First-principles data

| crystal | space group | measured | method | result |
|---|---|---|---|---|
| trigonal MgCo$_8$Ru$_3$ | P$\bar{3}$m1, No. 164 | - | GGA-PBEsol | theoretical density 9.46 g/cm^3; energy above the lowest-energy combination of other phases 223 meV atom⁻¹; DOS(E$_F$) 1.35 per eV per atom |
| triclinic SnSe$_7$ | P$\bar{1}$, No. 2 | - | r2SCAN+rVV10 | theoretical density 5.11 g/cm^3; energy above the lowest-energy combination of other phases 66 meV atom⁻¹; cohesive energy 2.90 eV per atom |
| hexagonal Hg$_2$Te | P6/mmm, No. 191 | - | r2SCAN+rVV10 | theoretical density 10.15 g/cm^3; energy above the lowest-energy combination of other phases 252 meV atom⁻¹; cohesive energy 1.19 eV per atom; DOS(E$_F$) 0.74 per eV per atom |
| triclinic YZn$_3$GaBi$_4$ | P1, No. 1 | - | r2SCAN+rVV10 | theoretical density 8.67 g/cm^3; energy above the lowest-energy combination of other phases 78 meV atom⁻¹; cohesive energy 2.72 eV per atom; DOS(E$_F$) 0.23 per eV per atom |
| monoclinic Fe$_9$Ge | C2, No. 5 | Fe0.9Ge0.1 (α solid solution, Im-3m): density 7.97 g/cm³ (heat treated at 1000 C) | r2SCAN meta-GGA | theoretical density 7.82 g/cm^3; energy above the lowest-energy combination of other phases 100 meV atom⁻¹; cohesive energy 4.54 eV per atom; DOS(E$_F$) 0.50 per eV per atom |
| monoclinic RbCdInBi$_2$ | P2$_1$/m, No. 11 | - | r2SCAN+rVV10 | theoretical density 6.74 g/cm^3; energy above the lowest-energy combination of other phases 6 meV atom⁻¹; cohesive energy 2.26 eV per atom; DOS(E$_F$) 0.08 per eV per atom |
| monoclinic FeSbTe | P2$_1$/c, No. 14 | density 7.97 g/cm³ (arsenopyrite type, 298 K, X-ray density) | r2SCAN meta-GGA | theoretical density 8.24 g/cm^3; cohesive energy 3.14 eV per atom |
| β-In$_2$Se$_3$ | R$\bar{3}$m, No. 166 | In2Se3 (P63/mmc): density 5.67 g/cm³; In2Se3 (phase not stated): cohesive energy 3.05 eV per atom (heats of formation) | r2SCAN+rVV10 | theoretical density 6.10 g/cm^3; cohesive energy 3.34 eV per atom |